Computed values

Mn₄Co₃CuZn₈ (space group Fmmm) was studied in GGA-PBEsol, where its avg. distance from Cu to its 12 NNs equals 2.594 angstrom. Ru₄Ag₂CuNi₅ (space group Cm) was studied in GGA-PBEsol, where its avg. distance from Cu to its 12 NNs equals 2.578 angstrom and its avg. distance from Ni to its 12 NNs equals 2.609 angstrom. CuPd5Au6In4 (space group Fmmm) was studied in r²SCAN, where its avg. distance from Cu to its 12 NNs equals 2.843 angstrom. Within r²SCAN, YTiCu₅Pd (space group Pmm2) is found to have an avg. distance from Cu to its 12 NNs of 2.770 angstrom. VCu₇Ru (space group Imm2) was studied in r²SCAN, where its avg. distance from Cu to its 12 NNs equals 2.576 angstrom. Cu₃Au₂Sn (space group C2) was studied in r²SCAN, where its avg. distance from Cu to its 12 NNs equals 2.792 angstrom. Co₅Cu₃Al₂ (space group Pm) was studied in GGA-PBEsol, where its avg. distance from Cu to its 12 NNs equals 2.531 angstrom and its avg. distance from Co to its 12 NNs equals 2.520 angstrom. Within r²SCAN, Ti2Ta2Pt4Al3Cu5 (space group Fmm2) is found to have an avg. distance from Cu to its 12 NNs of 2.735 angstrom. Within r²SCAN, TiTaPt₂AlCu₃ (space group Pmm2) is found to have an avg. distance from Cu to its 12 NNs of 2.723 angstrom. Cu₂Pt₃Ag₄ (space group Imm2) was studied in r²SCAN, where its avg. distance from Cu to its 12 NNs equals 2.775 angstrom. Hf₃Co₂CuAu₂ (space group Ama2) was studied in r²SCAN, where its avg. distance from Cu to its 12 NNs equals 2.890 angstrom. Pd₇CuAu (space group Cm) was studied in r²SCAN, where its avg. distance from Cu to its 12 NNs equals 2.738 angstrom and its avg. distance from Au to its 12 NNs equals 2.771 angstrom.